First-principles data

CuLi4NBrCl (#44) | r²SCAN+D3(BJ) (remark: doubtful: it includes the strain energy of another functional's geometry) | E_form: -1.15 eV atom⁻¹